Calculated properties

amorphous InGaZnO₄ surface model (OH coverage = 6.9 nm⁻²), band of the Al-Cl stretch of Cl bonded to Al (one mode per cell) at the reacting site before the step O-AlCl2* + H2O → O-AlCl(OH)* + HCl (earlier: AlCl3 monomer binds at O-H and loses Cl as HCl), simulation cell of 1.2 nm² by r2SCAN+rVV10 (remark: one small patch, and a learned potential made the glass) → average bond length for the stretching mode 2.097 Å, Cartesian interatomic force constant along the bond 14.0 eV/Å², portion of the band attributable to the stated motion 69 %
bulk diffusion of Te in fcc Rh by DFT-r2SCAN (remark: this method missed its lab check) → Em of the substitutional Te–Rh vacancy pair 1.90 eV
α-cristobalite SiO₂(101) with a single-silanol density of 4.9 nm⁻², band of the O-H stretch of weakly hydrogen-bonded OH bonded to Si (the lower in wavenumber of 2 such; 3 modes per cell) at the reacting site before the step O-H* + Si(nPr)(OMe)3 → O-Si(nPr)(OMe)2* + MeOH, simulation cell of 1.6 nm² by DFT-PBEsol (remark: not checked against measurements; rough, from few k-points) → infrared intensity per cell, sum of the two in-plane polarizations 1600 km/mol
AlP (F-43m) with Ge on 1.56% of the Al sites (3.8×10²⁰ cm⁻³), periodic array of neutral dopants, at the undoped r2SCAN lattice, no spin-orbit coupling by LAK on r2SCAN geometries (remark: the same calculation in HSE06 missed its lab check; dopant states pin the Fermi level, so the carrier count is an estimate) → electron effective mass from the plasma frequency (undoped host, rigid bands, same n) 0.381 m₀, unscreened plasma frequency ħω_p (rigid-band model of the undoped host, same electron density) 0.703 eV
clean Pt(111), Cl atom (in BCl2; bonded to B, and to Pt of the surface) of the adsorbed product of the step BCl3 → BCl2* + Cl*, surface coverage 0.94 nm⁻² by PBEsol ΔSCF on r2SCAN+rVV10 geometries (remark: not checked against measurements; the program warned about the relaxation's electronic state; the product may have lower forms) → Cl 2p3/2 BE shift (after adding the work function of the surface without adsorbates, reference: Cl attached to B in BCl₃ vapor) -2.47 eV
the aqueous reaction H3PO4 + Al(OH)2(AsH2)(H2O) → P(O)(OH)2(OAl(OH)2(H2O)) + AsH3, undissociated molecules at 1 mol/L in pure water, no explicit solvent by r2SCAN-D4/SMD//B3LYP-D4 (remark: checked against only a few measurements) → ΔrG(25 °C) -124.7 kJ/mol
amorphous In-Ga-Zn oxide (In:Ga:Zn = 5:1:6), O atom (of those within 4 Å) whose 1s level changes most at an O vacancy (charge 0) by LAK with a full core hole on r2SCAN geometries (remark: such values missed their lab check; a learned potential made the glass; some sites may ionize in a larger cell; some sites include a lasting rearrangement of the glass) → mean O K-edge leading-edge position at 0.25 Mb for the 5 sites with 1 In and 3 Zn in the first coordination shell (1 eV broadening, calibrated to the experimental ZnO peak position) 531.61 eV, mean O K-edge centroid energy for 26 sites (528–548 eV window, 1 eV broadening, calibrated against the experimental ZnO peak) 538.34 eV, normalized first moment of the O K-edge XAS over 528–548 eV (1 eV broadening, energy axis aligned to the experimental ZnO peak, lowest of 26 sites) 537.80 eV, O K-edge XANES centroid energy (max. of 26 sites, range 528–548 eV, broadening 1 eV, calibrated to the expt. ZnO peak) 538.76 eV, 1σ scatter in the centre of gravity of the oxygen K-edge absorption among 26 sites 0.23 eV, spectral centroid Ec of the O K-edge absorption over 528–548 eV at 1 eV broadening, calibrated using the measured ZnO peak and averaged over the 3 sites with 1 Ga + 3 Zn coordination 538.50 eV
Ge(111), with one H on each top Ge atom, etch step (*Ge)GeI3 + H(g) → *Ge• + GeHI3(g) (H• breaking the last Ge-Ge back bond), 1.25 nm² cell by RPBE//r2SCAN+rVV10 (remark: not checked against measurements; other bonds change too) → reaction energy from separated reactants to separated products -1.54 eV, energy of reaction from infinitely separated reactants to surface-bound products prior to desorption -1.24 eV, desorption energy of the gas-phase product -0.30 eV
amorphous In-Ga oxide (In:Ga = 1:1), Ga atom (bonded to 4 O; 3.48 Å from the defect) at interstitial H (charge -1; as H on metal; nearest metals In at 1.8 Å, In at 2.0 Å, Ga at 3.1 Å, Ga at 3.5 Å and Ga at 3.7 Å) by HSE06 on r2SCAN geometries (remark: such values missed their lab check; a learned potential made the glass; usually not the lowest form at this charge) → nuclear quadrupole coupling constant C_Q of ⁷¹Ga 23.0 MHz
wurtzite AlN (#186), Al vacancy adjacent to substitutional Hf on the Al site (V(Al)–Hf(Al)), charge -2, atom: N with 3 Al at 1.78 to 1.80 Å, 2.1 Å from the defect by PBEsol ΔSCF on r2SCAN geometries (remark: such values missed their lab check) → change in nitrogen 1s binding energy from its perfect-crystal value -2.55 eV
polar orthorhombic (Pca21) ZrO2 with Ga on 6.25% of the cation sites and compensating vacancies on 1.56% of the O sites, clamped to the polar phase's (111) plane at 0% biaxial strain, in its own lowest orientation, one quasi-random Zr30Ga2O63 cell by r2SCAN+rVV10 (remark: not checked against measurements) → total energy relative to the ferroelectric orthorhombic (Pca2_1) film 0.0 meV per formula unit
ScAl7N8 (Cm), interstitial Pd, an ordered alloy by r2SCAN with HSE06 band edges (remark: a lower state may be missing; not converged with the cell's size; such peaks were too low in GaN) → free-to-bound emission peak (radiative electron capture, initial q = +1) 2.78 eV